First-principles data

## vacuum-separated Hf₀.₅Zr₀.₅O₂ (101) slab containing 8 cation planes and constructed from the non-centrosymmetric orthorhombic structure (space group Pca2_1), polar axis c, Hf and Zr in alternate planes, at -1.5% biaxial strain, with 1 × (OH⁻ added on the positive face and H⁺ added on the negative face) per 36 Å² cell
r2SCAN+rVV10 results
remark: not checked against measurements
in-plane stress along the cell's 4.96 Å edge (of the equally strained bulk crystal, positive if tensile): -6.52 GPa
in-plane stress perpendicular to the cell's 4.96 Å edge (of the equally strained bulk crystal, positive if tensile): -5.91 GPa
in-plane shear stress magnitude along the cell's 4.96 Å edge (of the equally strained bulk crystal): 0.06 GPa
surface stress along the cell's 4.96 Å edge (positive if tensile): 1.24 N/m
surface stress perpendicular to the cell's 4.96 Å edge (positive if tensile): 5.63 N/m
magnitude of the shear surface stress along the cell's 4.96 Å edge: 1.45 N/m